DFT results

Crystal	System	Functional	Remark	E_a from the adsorbed state [eV]	TS energy vs. separated reactants [eV]	Reverse barrier [eV]	E_a,overall (largest energy increase from any state to a later one) [eV]
Cl-covered Si(001)-2×1	reaction SiCl2(g) + Cl* → SiCl3* (insertion in a surface bond) at a surface Si atom, 2.36 nm² surface cell	r2SCAN+rVV10	not checked against measurements	0.31	0.03	1.70	0.31